BaCdCu2Zn (I-4m2, no. 119), lattice parameters set to BaCdAu2Zn values
functional: DFT-HSE06
DOS within ~0.2 eV of E_F: 0.397 states/eV per atom

MgCu2SnS4 (P-42m, no. 111), lattice parameters set to MgCu2SnSe4 values
functional: DFT (LDA)
DOS within ~0.2 eV of E_F: 0.183 states/eV per atom

Cd3Zn2STe4 (Imm2, no. 44)
functional: r2SCAN+SOC
remark: doubtful: it includes the strain energy of another functional's geometry
formation energy: -0.6 eV per atom

CaSnS3 (R-3c, no. 167)
functional: SevenNet-0 (machine-learned potential)
formation energy: -0.9 eV per atom

Ir2ZnGa (P4/mmm, no. 123)
functional: DFT-r2SCAN
formation energy: -0.4 eV per atom

Al4BP5 (R3m)
functional: DFT-PBEsol
cell volume per atom: 19 Å3/atom

La2Cu2GeSn (P3m1, no. 156), lattice parameters set to Y2Cu2GeSn values
functional: DFT-r2SCAN
mean nearest-neighbour (NN) spacing: 2.700 Å
mean distance d_avg of the 14 nearest atoms from the La site: 3.196 Å

In2Ge2ScGaTe6 (C2, no. 5)
functional: DFT-HSE06
DOS within ~0.4 eV of E_F: 0.241 states/eV per atom

Ga7Sn3 (C2/m, no. 12)
functional: DFT-HSE06
remark: doubtful
DOS within ~0.2 eV of E_F: 0.340 states/eV per atom

InGa3P3Sb (P3m1, no. 156)
functional: DFT-r2SCAN
remark: doubtful
lattice thermal conductivity in the c direction at 300 K: 18.58 W/mK

Ag2ZnPbS4 (I-4, no. 82)
functional: HISS
calculated E_gap: 1.4 eV

NaLuP2O6 (R3, no. 146)
functional: DFT-PBEsol
formation energy: -2.3 eV per atom

Na2CaSnSTe3 (Cm, no. 8), +3% equibiaxial strain in (100), other strain components zero
functional: DFT-PBEsol
remark: without LO-TO splitting
ω_max(Γ): 300 cm⁻¹

Rb2HfBr6 (I4/m, no. 87)
functional: TM
remark: doubtful
formation energy: -1.9 eV per atom

CaLaPd (I4mm, no. 107)
functional: DFT-PBEsol
formation energy: -0.4 eV per atom

RbKMgGeO4 (I-4, no. 82)
functional: optPBE-vdW
electron effective mass m*: 0.41 m0